First-principles data

* Hf2V3Rh (R-3m, no. 166), (0001) in-plane biaxial strain of -1%: r2SCAN density of states N(E) averaged over approximately EF ± 0.2 eV 0.590 states/eV per atom, energy difference ΔE with respect to the unstrained lattice 2.543 meV atom⁻¹, mean in-plane stress (negative in compression) -2.501 GPa
* UCuAs2 (P4/nmm, no. 129): r2SCAN density of states N(E) averaged over approximately EF ± 0.2 eV 0.619 states/eV per atom, spin polarization near the Fermi level 71.26 %, maximum local spin moment 2.255 Bohr magnetons
* Pt2NiAgGa4 (Pm, no. 6): HSE12s density of states N(E) averaged over approximately EF ± 0.2 eV 0.229 states/eV per atom
* TaCo2Al5 (I4/mmm, no. 139), at 3 GPa: HSE06 density of states N(E) averaged over approximately EF ± 0.2 eV 0.099 states/eV per atom
* YVOSe2 (C2/m), spins alternating (001) planes: r2SCAN density of states N(E) averaged over approximately EF ± 0.2 eV 0.514 states/eV per atom, maximum local spin moment 1.893 Bohr magnetons
* Eu4Sb2O (I4/mmm, no. 139): WC density of states N(E) averaged over approximately EF ± 0.2 eV 0.995 states/eV per atom, spin polarization near the Fermi level 98.43 %, maximum local spin moment 6.761 Bohr magnetons
* Fe4IrCoSi2 (P-4m2, no. 115): PBEsol density of states N(E) averaged over approximately EF ± 0.2 eV 0.465 states/eV per atom, spin polarization near the Fermi level 4.47 %, maximum local spin moment 2.650 Bohr magnetons, orbital moment m_orb of the most strongly magnetic element 0.037 Bohr magnetons
* YRu3Si2 (P6/mmm, no. 191), (10-10) in-plane biaxial strain of +2%: TPSS density of states N(E) averaged over approximately EF ± 0.2 eV 0.957 states/eV per atom
* ordered NaZnGe0.5Sn0.5 (P-6m2, no. 187): PBEsol+SOC density of states N(E) averaged over approximately EF ± 0.2 eV 0.304 states/eV per atom
* NbVCo6 (P-6m2, no. 187): PBEsol density of states N(E) averaged over approximately EF ± 0.2 eV 0.934 states/eV per atom
* Mg3CuN (Pm-3m, no. 221): PBEsol density of states N(E) averaged over approximately EF ± 0.2 eV 0.285 states/eV per atom, isotropic shear modulus μ (Hill approximation) 51.83 GPa, Hill-averaged Young's modulus 128.4 GPa, C11 149.7 GPa, C12 47.83 GPa, C44 52.43 GPa
* GeSiC (Ima2, no. 46), at 9 GPa: WC density of states N(E) averaged over approximately EF ± 0.2 eV 0.360 states/eV per atom
* RuNiPtTi (F-43m, no. 216): WC density of states N(E) averaged over approximately EF ± 0.2 eV 1.489 states/eV per atom, Fermi-surface average of vF 1.761 10⁵ m/s, spin polarization near the Fermi level 0.07 %, maximum local spin moment 0.441 Bohr magnetons
* Sc3Au2Zn2In2 (Cm, no. 8), with the lattice vectors of Sc3Au2Al2Zn2: r²SCAN+SOC density of states N(E) averaged over approximately EF ± 0.2 eV 0.400 states/eV per atom
* TiSiP (P4/nmm, no. 129), +0.5% [110] uniaxial strain: OFR2 density of states N(E) averaged over approximately EF ± 0.2 eV 0.354 states/eV per atom
* Sr2InBi5 (Cmmm, no. 65), sheared by +4.5% between the [100] and [010] axes: r²SCAN+SOC density of states N(E) averaged over approximately EF ± 0.2 eV 0.552 states/eV per atom
* WC-type molybdenum monocarbide, sheared by +1.8% between the [0001] and [11-20] axes: r2SCAN density of states N(E) averaged over approximately EF ± 0.2 eV 0.197 states/eV per atom, Fermi-surface average of vF 5.813 10⁵ m/s, energy difference ΔE with respect to the unstrained lattice 2.771 meV atom⁻¹, τ_shear 4.766 GPa
* Cr6CoNi (P-6m2, no. 187): r2SCAN density of states N(E) averaged over approximately EF ± 0.2 eV 1.163 states/eV per atom
* NiRhAl4 (Cmmm, no. 65): PBEsol density of states N(E) averaged over approximately EF ± 0.2 eV 0.261 states/eV per atom
* BaSb (Fm-3m): HSE06 density of states N(E) averaged over approximately EF ± 0.2 eV 1.307 states/eV per atom, Fermi-surface average of vF 4.604 10⁵ m/s
* Co2Ni3Al3 (Amm2, no. 38), at 2.5 GPa: BEEF-vdW density of states N(E) averaged over approximately EF ± 0.2 eV 0.682 states/eV per atom, spin polarization near the Fermi level -52.15 %, maximum local spin moment 0.948 Bohr magnetons
* ordered Nb3Al0.5Ga0.5 (Pm-3, no. 200), with the lattice vectors of Nb6AlSn: mBEEF density of states N(E) averaged over approximately EF ± 0.2 eV 1.369 states/eV per atom
* HfSnZnN (Cmcm, no. 63): LDA density of states N(E) averaged over approximately EF ± 0.2 eV 0.294 states/eV per atom
* hexagonal close-packed elemental ruthenium, sheared by +3.38% between the [1-100] and [0001] axes: PBEsol density of states N(E) averaged over approximately EF ± 0.2 eV 0.800 states/eV per atom, Fermi-surface average of vF 6.531 10⁵ m/s, energy difference ΔE with respect to the unstrained lattice 9.942 meV atom⁻¹, τ_shear 7.023 GPa
* Sc2RuNi (P4/mmm, no. 123): revTPSS density of states N(E) averaged over approximately EF ± 0.2 eV 0.358 states/eV per atom, Fermi-surface average of vF 4.356 10⁵ m/s
* W4CuAgGa2 (Pm, no. 6): LDA density of states N(E) averaged over approximately EF ± 0.2 eV 0.464 states/eV per atom
* WV4 (I4/m), +1% biaxial strain in the (001) plane: PBEsol density of states N(E) averaged over approximately EF ± 0.2 eV 1.402 states/eV per atom, energy difference ΔE with respect to the unstrained lattice 2.899 meV atom⁻¹, mean in-plane stress (negative in compression) 3.411 GPa
* Nb2VNi (Ama2), -1.6% uniaxial strain along [010]: HSEsol+SOC density of states N(E) averaged over approximately EF ± 0.2 eV 0.708 states/eV per atom
* Y3MnAl3Sn2 (P-62m, no. 189): PBEsol density of states N(E) averaged over approximately EF ± 0.2 eV 0.642 states/eV per atom, spin polarization near the Fermi level -61.14 %, maximum local spin moment 2.007 Bohr magnetons
* Co3Fe3Cu2 (Cmmm, no. 65): PBEsol density of states N(E) averaged over approximately EF ± 0.2 eV 0.749 states/eV per atom, spin polarization near the Fermi level -41.54 %, maximum local spin moment 2.592 Bohr magnetons
* Ag3Pd2Sn (C2, no. 5), at 5 GPa: PBEsol density of states N(E) averaged over approximately EF ± 0.2 eV 0.335 states/eV per atom
* L12 TiAl3 (Pm-3m): PBEsol density of states N(E) averaged over approximately EF ± 0.2 eV 0.592 states/eV per atom, Fermi-surface average of vF 5.194 10⁵ m/s